Calculated properties

C2H4O2SSe (space group Pc) / r²SCAN+rVV10 / calculated E_gap 3.47 eV
ordered PuSe0.25S0.75 (space group #221) / HSEsol / calculated E_gap 0.00 eV
TiRu6Si5 (space group #65), under uniaxial strain of +1% in the [010] direction / hybrid DFT (HSE06) / calculated E_gap 0.00 eV
SbAlCl6 (space group C2/m), +1% biaxial strain in the (010) plane / r²SCAN50 / calculated E_gap 7.11 eV